First-principles data

With DD-PBE0 on HSE06 geometries, we obtain for substitutional Pt on the Ga site in zinc-blende gallium(III) arsenide (charge +1, spin 1, about Cs symmetry, nucleus: As with 4 Ga at 2.45 to 2.46 Å, 6.18 Å from the atom with the most spin) (remark: the ground state is unsure; sensitive to the k-mesh; the isotropic part lacks core polarization) an isotropic ⁷⁵As hyperfine coupling a of 20.6 MHz and an axial ⁷⁵As hyperfine coupling b (A∥ = a + 2b) of 4.31 MHz.